First-principles data

| crystal | system | theory | closest approach of the molecule's H to any surface Ru atom [Å] | vertical distance of the precursor's Hf above the undisturbed layer's highest heavy atom [Å] | adsorbate net charge from Bader analysis [e] |
|---|---|---|---|---|---|
| bare ruthenium(0001) | tetrakis(tert-butoxo)hafnium adsorbed on a full inhibitor layer of trimethoxy(propyl)silane (bound by Si(nPr)(OMe)3 → SiC6H15O3* + ½ H2; 1.9 per nm²), less one molecule per cell,, 1.57 nm² periodic slab model | r2SCAN+rVV10 | 2.45 | 1.5 | -0.10 |